{"compound": "VLuO4", "space_group": "Cmcm, orthorhombic", "system": "substitutional titanium impurity at the vanadium site, sublattice concentration 1/6", "method": "r2SCAN+D3(BJ)-ATM", "total spin moment ms of the cell [μ_B]": 1, "largest local magnetic moment (spin contribution) [μ_B]": 0.277}
{"compound": "BaPbTi2O6", "space_group": "Amm2", "system": "neutral O vacancy (site 4 of 4), 30-atom cell", "method": "ωB97X", "remark": "doubtful", "calculated largest gap near EF [eV]": 5.506}